Calculated properties

## silver palladium chloride Ag2PdCl5 [Cmcm]
r2SCAN+rVV10 results
formation energy: -0.66 eV per atom

## barium niobium oxide Ba7Nb3O15 [P1]
r²SCAN results
formation energy: -3.05 eV per atom

## rubidium potassium calcium chloride Rb3KCaCl6 [R-3c]
r2SCAN+rVV10 results
formation energy: -2.46 eV per atom

## Sr-Pd-Sn compound Sr2Pd5Sn3 [Ibam]
r²SCAN results
formation energy: -0.69 eV per atom

## Y-Ru-Bi compound Y4RuBi [C2/c]
r²SCAN results
formation energy: -0.54 eV per atom

## In-Sn compound In5Sn2 [C2/m]
r²SCAN results
formation energy: 0.06 eV per atom

## Cu2HfTeS2 [C2/m]
r²SCAN results
formation energy: -0.86 eV per atom

## zirconium tin germanide ZrSnGe [Cmcm]
r²SCAN results
formation energy: -0.48 eV per atom

## calcium antimonide Ca3Sb2 [Pnma]
r2SCAN+rVV10 results
formation energy: -1.22 eV per atom
observed: Ca3Sb2 (phase not stated): formation enthalpy -174 kcal/mol (298 K)

## lithium lead uranium selenide Li2PbUSe4 [P2/m]
r²SCAN results
formation energy: -1.29 eV per atom

## Ni-Rh-Pd compound NiRh2Pd2 [P-3m1]
r²SCAN results
formation energy: 0.07 eV per atom

## MgHfNiIr [F-43m]
r²SCAN results
formation energy: -0.63 eV per atom